Calculated properties

compound; space group; method; hydrostatic piezoelectric coefficient [pC/N]; least principal strain coefficient in a field along the polar axis [pC/N]; largest piezoelectric shear coefficient [pC/N]; largest coupling of a shear thickness vibration [%]
NaSnCl3; Pna21; r²SCAN+rVV10; 31.1; -9.9; 43.5; 10.9